* In₄AlP₅ (R3m): DFT (PBE) harmonic average of the effective mass of holes over crystal directions 0.161 m0
* double perovskite Cs₂CuBiCl₆: optB88-vdW harmonic average of the effective mass of holes over crystal directions 0.472 m0
* Sn₃SiGe₅C₉ (P31m): GLLB-SC harmonic average of the effective mass of holes over crystal directions 0.316 m0
* MgSiAs₂O₈ (Amm2), -2% uniaxial strain along [010]: mBJ (remark: doubtful) harmonic average of the effective mass of holes over crystal directions 3.917 m0
* PbSi₂N₄ (Cc): DFT (PBE) harmonic average of the effective mass of holes over crystal directions 1.273 m0
* Ga₄Se₃S (P3m1), -4.5% biaxial strain in the (0001) plane: r2SCAN+rVV10 harmonic average of the effective mass of holes over crystal directions 0.434 m0
* Al2AsSb (P3m1), +2% uniaxial strain along [1-100], other dimensions held: DFT (LDA) harmonic average of the effective mass of holes over crystal directions 0.232 m0, E_strained − E_unstrained 3.348 meV atom⁻¹, uniaxial tensile stress (negative in compression) 2.147 GPa
* TiSSe, sheet, on the lattice of HfSSe: DFT (PBEsol) (remark: doubtful: the gap is so narrow that the bands may be inverted) harmonic average of the effective mass of holes over crystal directions 0.109 m0
* HfZrTi2O8 (Pmm2), +3% shear strain between [001] and [010]: DFT (PBE) harmonic average of the effective mass of holes over crystal directions 1.866 m0
* ScInN₂ (Cmmm): DFT (PBEsol) harmonic average of the effective mass of holes over crystal directions 0.474 m0
* AlSe, sheet, +1.5% uniaxial strain along a shortest lattice vector: DFT (LDA) harmonic average of the effective mass of holes over crystal directions 0.722 m0, E_strained − E_unstrained 1.435 meV atom⁻¹, uniaxial stress as force per unit width (positive for tension) 0.641 N/m
* GaAl3N4 (Cm), -1.5% biaxial strain in the (001) plane: DFT (PBE) harmonic average of the effective mass of holes over crystal directions 0.681 m0